First-principles data

InSeH in Pm was studied in M05, where its computed VBM–CBM gap equals 3.2 eV.
HgNi4Hf in F-43m was studied in PBEsol+DMFT, where its computed VBM–CBM gap equals 0.0 eV.
Within MS2, CoNbSi in F-43m is found to have a computed VBM–CBM gap of 1.1 eV.
GaAlSSe2 in Imm2 (1/1 superlattice) was studied in PBEsol+D3(BJ), where its computed VBM–CBM gap equals 1.9 eV.